We ran GGA-PBEsol on a nanosheet of Al4Te2SeS and found that its mean NN distance is 2.501 Å, its thickness t measured between outermost atomic centres is 5.077 Å, its a-axis lattice constant is 3.849 Å, its b-axis lattice constant is 6.658 Å and its ⟨d⟩ from the Al site to its 4 NNs is 2.542 Å. We ran GGA-PBEsol on WHfN2 [P-6m2] (sheared by +2.25% between the [0001] and [11-20] axes) and found that its mean NN distance is 2.158 Å, its shortest Hf nearest-neighbour distance is 2.265 Å and its maximum first-shell Hf–neighbour separation r_max is 2.323 Å. When MoWB [P3m1] (in the WMoC lattice) is calculated with GGA-PBEsol, the mean NN distance is 2.136 Å and the ⟨d⟩ from the B site to its 6 NNs is 2.138 Å. We ran GGA-PBEsol on Fe6CoPd [Amm2] (+0.75% shear strain between [100] and [010]) and found that its mean NN distance is 2.439 Å, its shortest Pd nearest-neighbour distance is 2.477 Å and its maximum first-shell Pd–neighbour separation r_max is 2.885 Å. When MgZnO2 [P-4m2] (-3% biaxial strain in the (001) plane, other dimensions held) is calculated with DFT-LDA, the mean NN distance is 1.909 Å, the shortest Zn nearest-neighbour distance is 1.921 Å and the maximum first-shell Zn–neighbour separation r_max is 1.921 Å. We ran GGA-PBEsol on Ti3HfO8 [Cm] (biaxially strained by -3.6% in the (001) plane, cell otherwise fixed) and found that its mean NN distance is 1.839 Å, its shortest Ti nearest-neighbour distance is 1.726 Å and its maximum first-shell Ti–neighbour separation r_max is 2.096 Å. When AlFeLa2O6 [R-3] (uniaxial [0001] strain of -4.5%, laterally clamped) is calculated with GGA-PBEsol, the mean NN distance is 1.984 Å, the shortest O nearest-neighbour distance is 1.861 Å and the maximum first-shell O–neighbour separation r_max is 1.889 Å. When CdTl [Pmma] (in the MgCd lattice) is calculated with GGA-PBEsol, the mean NN distance is 3.009 Å and the ⟨d⟩ from the Tl site to its 12 NNs is 3.080 Å.